NaAgClBr (#160) was studied in MACE-MPA-0 (machine-learned potential), where its atomic volume equals 25 Å³ per atom.
Within SCAN, CrTiCN (Cm) (+3.6% biaxial strain in the (001) plane) is found to have a magnetic moment of 0.0 μB per atom.